Computed values

* SrNiGaGe2 (I4mm): DFT-PBEsol ρλ perpendicular to the c-axis 20.42 10⁻¹⁶ Ω m², ρ0λ along c 15.93 10⁻¹⁶ Ω m², isotropic Poisson ratio (VRH) 0.270, longitudinal acoustic velocity (polycrystalline average) 4.650 km/s, speed of sound (shear waves, polycrystal) 2.612 km/s, θD from the mean sound velocity 326.4 K